Li15Ge4 (I-43d, no. 220), (110) facet by DFT-r2SCAN -> adsorption energy of H2O by r2SCAN -1.10 eV, adsorption energy of NH3 by r2SCAN -0.75 eV, adsorption energy of H2O less that of NH3 by r2SCAN -0.35 eV
cadmium germanium nitride (Pmc21, no. 26) by DFT-r2SCAN -> bulk modulus 160 GPa
Zr3SiO (Cmcm, no. 63), (010) facet by r²SCAN+rVV10 -> surface energy 1.89 J/m2
Li4Sc2O5 (Cmmm, no. 65) by DFT-r2SCAN -> formation energy -2.87 eV/atom
Cs2ZnSnTe4 (I-42m) by r²SCAN+rVV10 -> calculated band gap 1.09 eV
OsZn15Sn16As24N8 (P1, no. 1) by DFT-r2SCAN -> calculated band gap 0.11 eV
La3MoO6 (R-3, no. 148), (21-34) facet by r²SCAN+U -> adsorption energy of H on an anion -0.03 eV
Hf15PtC8N8 (P1, no. 1) by DFT-PBEsol -> shear modulus 167 GPa, Young's modulus 410 GPa
Cu15Hg8ReSi8Te24S8 (P1, no. 1), (10-1) facet by r²SCAN+rVV10 -> surface energy 0.47 J/m2
LuNbGe (P4/nmm) by r²SCAN+rVV10 -> calculated band gap 0.00 eV
Zr5Sb4 (I4/m, no. 87), (110) facet by DFT-r2SCAN -> work function 3.95 eV
Ni4GeP (Pnma, no. 62) by DFT-r2SCAN -> volume 11.4 Å³/atom
AgZnGaS3 (I-42d), (110) surface by HSE06, as a correction to r²SCAN+rVV10 -> ionisation energy by HSE06 6.51 eV, electron affinity by HSE06 at the most stable face 4.03 eV
ZrCu2Cd (Fm-3m, no. 225), (331) facet by DFT-r2SCAN -> work function 4.23 eV
Ba3AlAs3 (Cmce, no. 64) by r²SCAN+rVV10 (remark: another defect is cheaper) -> energy of the cheapest swap of two unlike atoms 3.42 eV
Dy2Cu3Ga (Cm, no. 8) by DFT-r2SCAN -> volume 18.0 Å³/atom
YbNi4P2 (P42/mnm, no. 136) by DFT-r2SCAN -> shear modulus 83 GPa, Young's modulus 215 GPa
InGaAl2O6 (C2/m, no. 12) by r²SCAN+rVV10 -> formation energy -2.64 eV/atom
BaMg11Hg (C2/m, no. 12) by r²SCAN+rVV10 -> shear modulus 26 GPa, Young's modulus 62 GPa
TaNbW (Fmm2, no. 42) by DFT-PBEsol -> calculated band gap 0.00 eV
In2SbP (I-42d, no. 122) by derived from HSE06, and from the study of doping limits (r²SCAN+rVV10, against HSE06's band edges) -> span between the two doping limits 2.16 eV
antiperovskite Pr3InN (Pm-3m), (100) surface by RPBE (remark: on the Pr2N side of (100), next to Pr) -> energy of N2's fragments side by side in RPBE -1.93 eV
Cs24SrPr7O24 (Cm, no. 8) by r²SCAN0 (remark: 4f moments left out; the magnetic order is undecided) -> net magnetic moment 0.02 μB/atom
Ca2LaTaO6 (P21, no. 4) by DFT-r2SCAN -> net magnetic moment 0.00 μB/atom